Calculated properties

Task: estimate the DFT-HSE06 result for Fe2NaS4 (P2/m).
Answer: largest local magnetic moment (spin contribution) 2.303 μB

Q: What does PBE+U give for Ge4MnO16Zn7 (P-1)?
A: The largest local magnetic moment (spin contribution) is 4.630 μB.

Q: What does LDA+U give for CoF4Ni (Cmmm) (+3.6% biaxial strain in (001), no Poisson relaxation)?
A: The largest local magnetic moment (spin contribution) is 2.712 μB, the ΔE vs. the undeformed cell is -67.22 meV per atom and the avg. in-plane stress (+ = tension) is 8.135 GPa.

Q: What does DFT (LDA) give for BaFeLa2O6 (R-3)?
A: The largest local magnetic moment (spin contribution) is 1.629 μB.

Task: estimate the DFT-PBEsol result for HfMoO8Ti2 (P422).
Answer: largest local magnetic moment (spin contribution) 1.528 μB

Task: estimate the PBE+U result for FeO6OsSr2 (I4/mmm).
Answer: largest local magnetic moment (spin contribution) 4.240 μB

Task: estimate the DFT-PBEsol result for Co2FeTl (Fm-3m) (on the lattice of Co2FeAl).
Answer: largest local magnetic moment (spin contribution) 2.678 μB

Q: What does PBE+D3(BJ) give for BrClV (Cm) (pressure: 0.5 GPa) (remark: doubtful: differences from other cells or methods may come from unequal k-meshes, smearings or other settings)?
A: The largest local magnetic moment (spin contribution) is 2.312 μB.